Computed values

crystal, case, method, remark, "infrared intensity (per cell, field normal to the surface) [km/mol]"
Si(001)-(2×1) surface covered with adsorbed hydrogen, "band of the scissor of GeH2 bonded to two Si (one mode per cell) at the reacting site before the step H* + H* → H2(g) (with one atom from each of two neighbouring top atoms that aren't dimerised (SiH-H and GeH-H); each site atom also has an outer H), supercell cross-section 2.4 nm²", r2SCAN+rVV10, not checked against measurements, 7.3
"OH-covered monoclinic HfO2(-111) (2.3 terminal OH nm⁻², 2.3 bridging OH nm⁻²)", "band of the W-F stretch of F bonded to Hf and W (mixed with the Hf-F stretch of F bonded to Hf and W; skeletal bend at W bonded to five F and two O; one mode per cell) at the reacting site after the step O-H* + WF6 → O-WF5* + HF, supercell cross-section 1.3 nm²", PBEsol, "not checked against measurements; other bonds also changed, which the equation doesn't show; the product may have lower forms", 3.0
(101) surface of α-cristobalite SiO2 with 4.9 Q³ silanols/nm², "band of the Hf-Cl stretch of Cl bonded to Hf (the lower in wavenumber of 2 such; one mode per cell) at the reacting site after the step Ta-O-H* + HfCl4 → Ta-O-HfCl3* + HCl (earlier: TaCl5 binds at O-H and loses Cl as HCl, then H2O replaces the grafted group's Cl with OH, releasing HCl (four times)), supercell cross-section 1.6 nm²", r2SCAN+rVV10, "not checked against measurements; the product may have lower forms; less sure, as it couples to atoms that were held", 0.0
clean Ru(0001), "band of the rock of CH3 bonded to N (the 2nd highest in wavenumber of 3 such; one mode per cell) at the reacting site before the step SiMe3* → SiMe2* + Me* (earlier: SiMe3(NMe2) dissociates at its bond to NMe2), supercell cross-section 1.0 nm²", rev-vdW-DF2, not checked against measurements, 0.0